First-principles data

NbTi2Y [P4/mmm]
functional: DFT-r2SCAN
colour CIELAB (L*): 77
colour CIELAB (a*): 1
colour CIELAB (b*): 0.00
colour CIELAB (C*): 1

Ca2HfPt7P3 [I-4m2]
functional: DFT-r2SCAN
interband ε2 (3 eV): 14
interband ε2 (5 eV): 8.9

Nb2CuSe4 [P3m1]
functional: r2SCAN+rVV10
volume: 20.3 Å³/atom

SrCd(SeO3)2 [P21/c]
functional: DFT-HSE06
calculated least direct gap: 5.80 eV
calculated band gap with spin-orbit coupling: 5.74 eV